Calculations on tetragonal (P42/nmc) Hf$_{0.5}$Zr$_{0.5}$O$_{2}$ doped with Al on 6.25% of the cation sites, with compensating vacancies on 1.56% and uncompensated vacancies on 3.12% of the O sites (stress-free, Hf$_{15}$Zr$_{15}$Al$_{2}$O$_{61}$ SQS supercell, one configuration) with LDA (remark: not checked against measurements) yield a calculated band gap (counting any defect levels) of 0.94 eV.
With HSE06-D3(BJ)//r2SCAN+rVV10, we obtain for the ligand transfer Cl* + Al(CH3)3 → CH3* + AlCl(CH3)2, which hands CH3 to a top Hf atom (originally bonded to 4 O and 3 Cl) on chlorinated monoclinic HfO2(-111), with 9.2 Cl per nm² (1.31 nm² cell) (remark: r2SCAN+rVV10 missed its lab check on barriers; a lower path may exist; includes the strain of a crowded layer) an activation barrier (from the adsorbed state) of 1.29 eV, a transition-state energy (relative to the separated reactants) of 0.55 eV and an overall barrier (largest rise from any state to a later one, desorption included) of 1.29 eV.
Calculations on Ru_2 cluster on the clean α-Al$_{2}$O$_{3}$(0001) surface (best structure from the search, no reaction with the substrate) with r2SCAN+rVV10 (remark: this method missed its lab check; the flat form isn't level) yield a binding energy per atom against isolated adatoms (positive if bound) of 1.20 eV, an energy to detach one atom as an isolated adatom of 2.40 eV, an energy per atom relative to the bulk metal of 3.63 eV and a binding energy per atom against free atoms (positive if bound) of 3.04 eV.
With rev-vdW-DF2, we obtain for interstitial P in the subsurface of Al/Sc-terminated Al$_{3}$Sc(111) (most stable subsurface site at depths of 2.15 to 4.3 Å, 1.1 P per nm²) (remark: a host atom moved far off its site; metastable, as a structure with a displaced host atom lies over 1 eV lower) a vibrational frequency of P in the fixed host (lowest of three modes) of 234 cm⁻¹, a vibrational frequency of P in the fixed host (middle of three modes) of 235 cm⁻¹ and a vibrational frequency of P in the fixed host (highest of three modes) of 356 cm⁻¹.
Calculations on a free-standing (01-11) film of 6 cation layers cut from hexagonal (P-3m1) La2O3 (3 H$_{2}$O adsorbed per side per 55 Å², (2×1) surface unit cell, indices of the 3.9 × 3.9 × 6.1 Å bulk cell) with r2SCAN on r2SCAN+rVV10 geometries (remark: not checked against measurements; sensitive to the arrangement of H) yield a magnitude of the difference between its faces' vacuum levels of 0.00 eV.
Calculations on CHCHCCHCHCHC* → CCHCHCHC* + C$_{2}$H$_{2}$* on Rh(111) with harmonic transition-state theory on RPBE//rev-vdW-DF2 yield a log10 of the forward rate constant in s⁻¹ (200 °C) of 3.1, a log10 of the forward rate constant in s⁻¹ (300 °C) of 5.0, a log10 of the forward rate constant in s⁻¹ (400 °C) of 6.4 and a log10 of the backward rate constant in s⁻¹ (300 °C, per site at unit coverages) of 2.2.
With r²SCAN, we obtain for H at the coincidence interface of Ru(0001) with Ta-terminated WC-type TaN(0001) (one solute atom per 1.01 nm², matched at 16:13 surface cells, rotated by 13.9°, TaN strained by 2.2% and 2.2%) (remark: this method missed its lab check; an idealized interface, with no sites tried inside the TaN; the host has moments that may be an artifact; the conductor would break within itself first) a Rice-Wang change in the work of separation per solute atom (negative if embrittling) (solute on the TaN fracture surface) of -1.24 eV and a change in the work of separation per area (solute on the TaN fracture surface) of -0.20 J/m².
Calculations on orthorhombic Nb$_{3}$B$_{3}$C [Cmcm] (r2SCAN cell and atomic positions, with b > a > c) with PBEsol yield a ballistic conductance per area (across the (111) plane) of 0.513 ×10¹⁵ S/m².
With r2SCAN+rVV10, we obtain for the reaction Si-H + NH3 → Si-NH2 + H2 of one molecule with one Si-H bond in a-SiCN:H with 21 at.% H (modeled as Si$_{46}$N$_{32}$C$_{26}$H$_{28}$) (at one 1.47 Å bond picked as typical, with the attacked Si bonded to 1 H, 2 N and 1 C, and the leaving H to 1 Si, with the molecule beside it, before it reacts) (remark: the glass is a bond-switching model) a Bader charge of the attacked Si of 2.87 e, a Bader charge of the leaving H of -0.68 e, a Bader charge of the molecule's N of -1.27 e and a Bader charge of the transferred H of 0.40 e.
With ωB97M-V//ωB97X-D3(BJ), we obtain for bond cleavage in isolated CoBr(CO)⁻ giving CoBr⁻ + CO (remark: not checked against measurements; unsure, as CCSD(T) disagrees; spin-contaminated; a ground state's spin is unsure) a dissociation energy at 0 K of 1.82 eV.
With PBEsol on r2SCAN+rVV10 geometries, we obtain for a polar tetragonal (P4mm) PbTiO$_{3}$(001) slab between the (001) faces of two short-circuited platinum electrodes (9 cation planes thick, ending in TiO2, fcc Pt strained to fit the film, abrupt single-domain model) (remark: not checked against measurements; the film is so thin that its interfaces distort its middle; a band edge is near the Fermi level in r2SCAN+rVV10, so carriers may spill into the film) an out-of-plane electric field in the film (negative if it opposes the polarization) of -3.7 MV/cm.
With r²SCAN, we obtain for Ni-site Si at the (111) twin boundary in NiSi (MnP structure type) (most stable position, 1 antisite/1.14 nm²) a shortest Si-Ni distance from the antisite atom of 2.26 Å, a shortest Si-Si distance from the antisite atom of 2.49 Å, a Bader charge of the Si antisite atom of 0.28 e and a Voronoi volume of the Si antisite atom of 13.6 Å³.
Calculations on the reaction CH3CCH* → CH3CC* + H* on Ru/Si-terminated CsCl-type RuSi(110) with RPBE//rev-vdW-DF2 yield an activation barrier from the adsorbed reactant of 0.95 eV and an energy of the transition state relative to the gas-phase reactant of 0.11 eV.
Calculations on the etch step (*Si)2(*SiH)SiH + H2(g) → (*Si)(*SiH)SiH2 + *SiH (H2 breaking the Si-Si back bond) on H-terminated Si(100)-(2×1), one H per dimer atom (surface unit cell of 1.18 nm²) with HSE06-D3(BJ)//r2SCAN+rVV10 (remark: not checked against measurements) yield an adsorption energy before reaction (negative if bound) of -0.08 eV and a reaction energy (from the separated reactants to the product) of 0.55 eV.
With r2SCAN ΔSCF on r2SCAN+rVV10 geometries, we obtain for an O atom (bonded to H and C, and to Al of the surface) of intact adsorbed iPrOH on clean (110) surface of NiAl (adsorbate coverage of 1.08 per nm²) (remark: not checked against measurements) a core-level O 1s binding-energy shift (relative to O bonded to H and C in gaseous iPrOH, after adding the adsorbate-free surface's work function) of -0.04 eV, an initial-state part of the O 1s shift (relative to O bonded to H and C in gaseous iPrOH, after adding the adsorbate-free surface's work function) of 2.85 eV and a final-state (screening) part of the O 1s shift (relative to O bonded to H and C in gaseous iPrOH, after adding the adsorbate-free surface's work function) of -2.89 eV.
Calculations on the SiH$_{2}$CH$_{3}$* → SiHCH$_{3}$* + H* step on the Si-terminated IrSi(011) slab (axes b < a < c) with r2SCAN+rVV10//rev-vdW-DF2 (remark: the same calculation in rev-vdW-DF2 missed its lab check; no saddle was found on the path) yield an energy of the proposed path's top above the adsorbed reactant of 0.30 eV.
With r2SCAN+rVV10, we obtain for an N atom (in C7H12HfNO; bonded to 2 C and Hf, and to Zr of the surface) of the adsorbed product of the step O-Hf(C5H5)(NMe2)2* + H2O → O-Hf(C5H5)(NMe2)(OH)* + HNMe2 (earlier: HfCp(NMe2)3 binds at O-H and loses NMe2 as HNMe2) on monoclinic ZrO$_{2}$($\bar{1}$11) hydroxylated to 4.5 bridged OH groups/nm² (adsorbate coverage of 0.75 per nm²) (remark: the product may have lower forms) a shortest bond length N-C of 1.47 Å, a longest bond length N-C of 1.48 Å, a bond length N-Hf of 2.18 Å, a bond length N-Zr (to the surface) of 2.50 Å and a height above the adsorbate-free surface's top heavy atom of 1.2 Å.
Calculations on the isolated neutral Te–Pt diatomic system (lowest-energy state found, with respect to the isolated atoms) with scalar-relativistic ωB97M-V (remark: not checked against measurements; lacks spin-orbit coupling, which matters here) yield an interaction energy (1.2 Å apart) of 135.2 eV, an interaction energy (1.3 Å apart) of 86.27 eV, an interaction energy (1.4 Å apart) of 53.86 eV, an interaction energy (1.5 Å apart) of 32.92 eV, an interaction energy (1.6 Å apart) of 19.32 eV and an interaction energy (1.8 Å apart) of 4.808 eV.
With ωB97M-V/C-PCM//B3LYP-D4, we obtain for the aqueous cleavage of the Si-O bond of Si(OSiH3)2Cl-OSiH3 (a cluster model of SiO2) by HF with H3O⁺ (3 further explicit waters, etchant at 1 mol/L, its parts already together, associative path) (remark: this method missed its lab check) a Gibbs energy barrier at 25 °C (largest rise from the reactants or any minimum reached first) of 86.0 kJ/mol and a log10 of the Eyring rate per bond in s⁻¹ (25 °C, 1 mol/L of preassociated etchant) of -2.3.
Calculations on Ge on N's site in β-Si3N4 [P63/m] (on the N site with 3 Si neighbours at a mean 1.74 Å, net spin 1 μB at charge -2 and 0 μB at charge -3) with HSE06 (remark: it has rearranged away from the named sites; one charge is never the lowest (negative U); such energies were too low in their lab check) yield a vertical photoionization energy (electron release from charge -3) of 2.36 eV and a vertical emission energy if radiative (hole capture at charge -3) of 3.41 eV.
With scalar-relativistic LDA, we obtain for the isolated neutral B–Re diatomic system (lowest state identified, atoms colliding head-on, vs. initial relative kinetic energy) (remark: not checked against measurements) a distance of closest approach (at 1000 eV) of 0.4161 Å and a distance of closest approach (at 3000 eV) of 0.2721 Å.
Calculations on an In atom (with a share of the trapped electrons; neighbours O at 2.15, 2.19, 2.23 and 2.34 Å; nearest metal Zn at 2.61 Å; 3.88 Å from the defect) at interstitial H (charge -1; as a hydroxyl; nearest metals Zn at 2.3 Å, Zn at 2.6 Å, Zn at 2.6 Å, In at 2.7 Å and Ga at 3.0 Å) in amorphous 5:1:3 indium-gallium-zinc oxide with HSE06 ΔSCF on r2SCAN geometries (remark: not checked against measurements; a learned potential made the glass; it may ionize in a larger cell; metals trap two of the electrons, and in HSE06 such forms are almost never as stable as charge +1; without the cell's charged background, about 0.2 eV higher per unit of positive charge) yield a core-level In 3d binding-energy shift (relative to its element's mean in the defect-free film) of -0.33 eV.
With rev-vdW-DF2 with HSE06 band edges, we obtain for interstitial Zn in 2H-MoSe2 [P63/mmc] (with the pure elements as reservoirs) (remark: a lower state may be missing; not checked against measurements) a formation energy with Fermi level in mid gap of 1.51 eV and a most stable charge with Fermi level in mid gap of 0.00 e.
With r²SCAN, we obtain for a free-standing [110] NW (diameter 0.8 nm) of cubic AlRh [Pm$\bar{3}$m] (16 atoms per unit cell, composition Al$_{8}$Rh$_{8}$, T = 300 K, transport along the wire axis, projected onto atomic spheres) (remark: very sensitive to the Fermi level) a share of the ballistic conductance (on the undercoordinated atoms) of 99.0 %.